Calculated properties

1. U2Ni3Al in P63/mmc, +2.4% uniaxial strain along [11-20]: DFT (LDA) net moment 0.25 μB per atom
2. Ag2Sb2MnSe6 in C2, C2 order with 44% unlike pairs: DFT (PBEsol) net moment 0.28 μB per atom
3. MnLaBaO$_{4}$ in I4mm: DFT (r2SCAN) net moment 0.57 μB per atom
4. Cu2FeAlO4 in P-3m1, +1% biaxial strain in the (10-10) plane: DFT (r2SCAN) net moment 0.62 μB per atom
5. Pr2O2S in P-3m1, +1.5% biaxial strain in the (11-20) plane, other dimensions held: DFT (r2SCAN) net moment 0.80 μB per atom
6. FeLa$_{3}$O$_{6}$ in Cmc2$_{1}$, FM state: LAK net moment 0.50 μB per atom
7. Fe$_{4}$ReTi in F-43m, cell parameters taken from TiMnFe$_{4}$: DFT (r2SCAN) net moment 1.73 μB per atom
8. NpCo2Ge2 in I4/mmm: DFT (r2SCAN) net moment 0.82 μB per atom